rhombohedral Sb$_3$Se$_4$ [R$\bar{3}$m], Br on the Se site (3-fold site), substitution level 1/16 by r2SCAN (remark: doubtful: it includes the strain energy of another functional's geometry) → ΔE$_{sub}$ 0.0 eV
orthorhombic ScTiNi [Pnma], Zr on the Sc site, substitution level 1/8 by PET-MAD-S 1.6 (machine-learned potential) → ΔE$_{sub}$ 0.1 eV
trigonal Pd$_2$AuSnSb [P3m1], Pb on the Sn site, substitution level 1/6 by PBEsol → ΔE$_{sub}$ 0.7 eV
cubic Hf$_2$RuRh [Fm$\bar{3}$m], Pd on the Rh site, substitution level 1/8 by AM05 (remark: doubtful: it includes the strain energy of another functional's geometry) → ΔE$_{sub}$ 0.5 eV
double perovskite MgLa$_2$GeO$_6$, Eu on the La site, substitution level 1/6 by r2SCAN → ΔE$_{sub}$ 1.9 eV
pyrite-type RuS$_2$, As on the S site, substitution level 1/16 by PET-OMat-S (machine-learned potential) → ΔE$_{sub}$ 0.7 eV
stannite-type Cu$_2$ZnSiTe$_4$, Ti on the Zn site, substitution level 1/5 by r2SCAN+D3(BJ)-ATM → ΔE$_{sub}$ 0.2 eV
HfTaNb2C4 [R3m], O substituting for C (next to 3 Hf and 3 Nb), 1 in 16 by SevenNet-0 (machine-learned potential) → ΔE$_{sub}$ -3.2 eV
monoclinic Sn$_4$Ge$_5$Si$_7$ [Cm], Pb on the Si site (site 1 of 7), substitution level 1/14 by HSE06 (remark: doubtful: it includes the strain energy of another functional's geometry) → ΔE$_{sub}$ 0.9 eV
monoclinic ZrMo$_2$B$_4$ [C2/m], W on the Mo site, substitution level 1/10 by rev-vdW-DF2 (remark: doubtful: it includes the strain energy of another functional's geometry) → ΔE$_{sub}$ 0.2 eV
NbWS$_2$Te$_2$, Cl on the S site (next to 2 Nb and 1 W) in a sheet, substitution level 1/12 by r2SCAN (remark: doubtful: the cells may differ in a second way, such as a distortion that only some of them made, so their differences needn't come from the stated change) → ΔE$_{sub}$ -0.2 eV
rhombohedral Al$_8$C$_3$N$_4$ [R$\bar{3}$m], Ta on the Al site (next to 3 C), substitution level 1/24 by SevenNet-0 (machine-learned potential) → ΔE$_{sub}$ -0.8 eV
tetragonal In$_5$Sn$_3$ [P4/mmm], Ag on the In site (site 1 of 3), substitution level 1/20 by r2SCAN → ΔE$_{sub}$ 0.2 eV
TiAuAl [I4mm], Pb substituting for Al, 1 in 9 by AM05 (remark: doubtful: it includes the strain energy of another functional's geometry) → ΔE$_{sub}$ 1.8 eV
tetragonal CaRhAl$_5$ [P4/mmm], Pb on the Al site (12-fold site), substitution level 1/20 by PET-MAD-S 1.6 (machine-learned potential) → ΔE$_{sub}$ 0.2 eV
orthorhombic Sr$_2$MgGa$_3$Al$_4$ [C222], Si on the Ga site (5-fold site), substitution level 1/9 by r2SCAN → ΔE$_{sub}$ 0.4 eV
orthorhombic Hg$_4$SSe$_3$ [Pmn2$_1$], Cl on the Se site (site 1 of 2), substitution level 1/12 by r2SCAN → ΔE$_{sub}$ -0.2 eV
monoclinic FeCo$_2$AlC [P2/m], Ni on the Fe site, substitution level 1/6 by PBEsol → ΔE$_{sub}$ 0.0 eV
famatinite Cu$_3$SbS$_4$ [I$\bar{4}$2m], Hf on the Sb site, substitution level 1/4 by HSE06 (remark: doubtful: it includes the strain energy of another functional's geometry) → ΔE$_{sub}$ -3.4 eV
Zr3GeO8 [I-42m], Sr substituting for Zr (8-fold site), 1 in 6 by r2SCAN → ΔE$_{sub}$ 7.5 eV
CaIrO3 [Cmcm], Cl substituting for O (4-fold site), 1 in 18 by SevenNet-l3i5 (machine-learned potential) → ΔE$_{sub}$ 2.4 eV
cubic Rb$_3$RhH$_6$ [Fm$\bar{3}$m], Cs on the Rb site (6-fold site), substitution level 1/12 by HSE06 → ΔE$_{sub}$ 0.2 eV
orthorhombic Cd$_4$STe$_3$ [Pmm2], Al on the Cd site (next to 4 Te), substitution level 1/16 by PET-OMat-S+D3(BJ) (machine-learned potential) → ΔE$_{sub}$ 0.1 eV
orthorhombic BaSnO$_3$ [Imma], Rb on the Ba site, substitution level 1/6 by optB86b-vdW (remark: doubtful: it includes the strain energy of another functional's geometry) → ΔE$_{sub}$ 4.7 eV